Simulation summary

VBe16Sn7Ge8As32 in P-4, no. 81 was studied in r2SCANh, where its volume equals 20.9 Å³/atom.
Within DFT (r2SCAN), Cd3BeSe4 in I-42m is found to have a volume of 25.3 Å³/atom.